Calculated properties

crystal; case; method; remark; result
hydroxylated bixbyite Y2O3(111), with 3.1 bridging OH per nm²; "Hf atom (in Cl3Hf; bonded to 3 Cl, and to 2 O of the surface) of the adsorbed product of the step O-H* + HfCl4 → O-HfCl3* + HCl, coverage 0.52 per nm²"; HSE06 ΔSCF on r2SCAN+rVV10 geometries; "not checked against measurements; the product may have lower forms; less sure for a transition metal in a compound"; Hf 4f7/2 binding energy shift relative to Hf bonded to 4 Cl in gas-phase HfCl₄ -3.94 eV
polar orthorhombic ZrO₂ with both Ge substitution (3.12% of cation sites) and uncompensated O-site vacancies (3.12% of O sites); fully relaxed, single Zr₃₁GeO₆₂ SQS; r2SCAN+rVV10; not checked against measurements; "cell length a 5.280 Å; unit-cell dimension along the b axis 5.055 Å; lattice constant c 5.093 Å"
otherwise H-passivated (110) surface of Si; band of the umbrella of SiH3 bonded to Ge (one mode per cell) at the reacting site before the step SiH3* → SiH* + H2(g) (at two bonded surface atoms (Ge-SiH3 and Ge-H)), 1.3 nm² per periodic cell; DFT (PBEsol); -; harmonic frequency 806 cm⁻¹
CsCl-type IrAl(110) roughened by 0.75 monolayer of its own atoms on random lattice sites; mean of 2 samples, 101 Å² surface cell; LAK + Boltzmann transport; "the same calculation in r2SCAN missed its lab check on pure metals; a wider cell would probably scatter more"; "non-specularity 1 − p of electron scattering (0 if specular) 0.451; one surface's contribution to (ρ − ρ_0)d in a thick film, averaged over all current directions 22.02 μΩ cm nm; Δρ·d per surface, thick-film limit, I ∥ [001] 15.62 μΩ cm nm; Δρ·d per surface, thick-film limit, I ∥ [11̄0] 28.63 μΩ cm nm"
CHCHCCHCHO* → CHCHCCHCO* + H* on Cu(111); -; harmonic transition-state theory on optB88-vdW//rev-vdW-DF2; the same calculation in rev-vdW-DF2 missed its lab check on barriers; "200 °C forward rate constant, log10(k/s⁻¹) 5.3; 300 °C forward rate constant, log10(k/s⁻¹) 6.7; 400 °C forward rate constant, log10(k/s⁻¹) 7.8; log10 of the backward rate constant in site⁻¹ s⁻¹ at 300 °C and unit coverages 10.1"
porous organosilicate glass (SiCOH) with two methyl groups to three Si (modelled as Si27C18O45H54); reaction Si-O + HBr → Si-Br + H-O of one molecule with one Si-O bond, at one 1.62 Å bond picked as typical, with the attacked Si bonded to 4 O, and the leaving O to 2 Si at an angle of 141° to the bond; transition-state theory on r2SCAN+rVV10; "not checked against measurements; the glass is a bond-switching model; rough, as the saddle's unstable mode wasn't resolved; no tunnelling or back reaction"; log10 of the pre-exponential factor in s⁻¹ at 900 °C, including the zero-point contribution 11.4
the gas-phase dissociative ionization e⁻ + SiCl2(NH2)2 → SiCl(NH2)2⁺ + Cl + 2 e⁻; -; r2SCAN-D4//ωB97X-D3(BJ); not checked against measurements; thermochemical threshold at 0 K 11.11 eV
gas-phase reaction SiH3(NMe2) + HF → SiH3F + HNMe2; -; transition-state theory on CCSD(T)//PBE0-D3(BJ); "not checked against measurements; the barrier from the reactants' complex may be much higher"; "log10(k_obs/s⁻¹) under pseudo-first-order conditions, 100 Pa co-reactant, 200 °C 0.7; log10(k_obs/s⁻¹) under pseudo-first-order conditions, 100 Pa co-reactant, 300 °C 0.9; log10(k_obs/s⁻¹) under pseudo-first-order conditions, 100 Pa co-reactant, 400 °C 1.1"